Simulation summary

At the DFT-PBEsol level, Al6P5Sb(100) surface (C2) (d_slab = 17.7 Å) shows an electron affinity of 4.61 eV.
At the N12 level, a neutral Sn interstitial in SnGe13 (P1) (supercell size: 28 atoms) (remark: doubtful: a label or description may not fit the structure that was computed) shows a density of states within about 0.4 eV of the Fermi level of 0.164 states/eV per atom.